When B27 FeB (biaxially strained by +2.4% in the (100) plane) is calculated with MACE-MPA-0 (machine-learned potential), the E<sub>strain</sub> is 13.09 meV atom⁻¹ and the avg. in-plane stress (+ = tension) is 10.73 GPa. We ran GFN1-xTB (tight binding) on W<sub>6</sub>Ta (No. 139) (biaxially strained by +0.75% in the (001) plane) and found that its E<sub>strain</sub> is 2.677 meV atom⁻¹ and its avg. in-plane stress (+ = tension) is 3.402 GPa. When ZB InAs (biaxially strained by -0.8% in the (001) plane) is calculated with PBE, the E<sub>strain</sub> is 0.799 meV atom⁻¹ and the avg. in-plane stress (+ = tension) is -0.550 GPa. We ran PBEsol on ordered Hf<sub>0.25</sub>Ti<sub>0.75</sub>O<sub>2</sub> (No. 21) (biaxially strained by +1.5% in the (100) plane) and found that its E<sub>strain</sub> is 3.161 meV atom⁻¹ and its avg. in-plane stress (+ = tension) is 3.032 GPa. When chalcostibite-type CuSbSe<sub>2</sub> (biaxially strained by -1.2% in the (010) plane) is calculated with PET-MAD-S 1.6 (machine-learned potential), the E<sub>strain</sub> is 1.449 meV atom⁻¹ and the avg. in-plane stress (+ = tension) is -0.805 GPa. We ran PET-OMAD-S (machine-learned potential) on AlGeSiO<sub>6</sub> (No. 3) (biaxially strained by -0.8% in the (001) plane) and found that its E<sub>strain</sub> is 0.509 meV atom⁻¹ and its avg. in-plane stress (+ = tension) is -0.663 GPa. When alpha-Ga<sub>2</sub>O<sub>3</sub> (No. 167) (biaxially strained by -2% in the (0001) plane) is calculated with GFN1-xTB (tight binding), the E<sub>strain</sub> is 7.991 meV atom⁻¹ and the avg. in-plane stress (+ = tension) is -6.326 GPa. When Ge4Si (Imma) (-2% biaxial strain in the (010) plane) is calculated with SevenNet-l3i5 (machine-learned potential), the E<sub>strain</sub> is 7.253 meV atom⁻¹ and the avg. in-plane stress (+ = tension) is -2.553 GPa.